Crystal	Symmetry	Method	Density [g/cm³]	Energy above competing phases [meV/atom]	Cohesive energy [eV/atom]	States at Fermi level [per eV per atom]
ScCoC2	P4/nmm	r2SCAN	5.31	9	6.34	0.11